Computed values

Task: estimate the transition-state theory on HSE06-D3(BJ)//r2SCAN+rVV10 result for the etch step (*O)2Si(OH)2 + HF(g) + HF(g) → (*O)2SiF(OH) + HF(g) + H2O(g) (HF replacing OH, with a second HF as the proton's relay) on amorphous SiO2 slab with an areal density of 4.1 OH per nm² (Si site with initial Si–O bond lengths of 1.60, 1.63, 1.64 and 1.64 Å, cell area 1.45 nm²) (remark: r2SCAN+rVV10 missed its lab check on barriers; a higher saddle may lie on the way; one patch of a glass that a learned potential made; one site of one small amorphous model; the products lie above the transition state; the surface is metastable, as it has a lower form).
Answer: log10 of the rate constant of crossing the barrier in s⁻¹ (from the adsorbed state, 25 °C) -2.1, log10 of the rate constant of crossing the barrier in s⁻¹ (from the adsorbed state, 250 °C) 3.9 and log10 of the rate constant of crossing the barrier in s⁻¹ (from the adsorbed state, 600 °C) 7.1

Q: What does transition-state theory on HSE06-D3(BJ)//r2SCAN+rVV10 with a ωB97M-V cluster correction give for the etch step (*Ge)GeH2(OH) + HF(g) + H2O(g) → *GeH + GeH2F(OH)(g) + H2O(g) (HF breaking the last Ge-Ge back bond, with H2O as the proton's relay) on Ge(111), with one H on each top Ge atom (1.25 nm² cell) (remark: r2SCAN+rVV10 missed its lab check on barriers; this method's largest rise lies between other states)?
A: The log10 of the rate constant of crossing the barrier in s⁻¹ (from the adsorbed state, 25 °C) is -15.0, the log10 of the rate constant of crossing the barrier in s⁻¹ (from the adsorbed state, 250 °C) is -3.5 and the log10 of the rate constant of crossing the barrier in s⁻¹ (from the adsorbed state, 600 °C) is 2.5.